First-principles data

Formula & Space group & Case & Theory & Smallest nearest-neighbour separation between hafnium atoms [Å] & Minimum interatomic distance r$_{min}$ for Hf-Al pairs [Å] & Smallest nearest-neighbour separation between aluminum atoms [Å] \\
\hline
aluminum & Fm$\bar{3}$m & randomly placed Hf atoms on Al sites, 12.0 per 100 lattice sites & PBEsol & 2.88 & 2.78 & 2.72 \\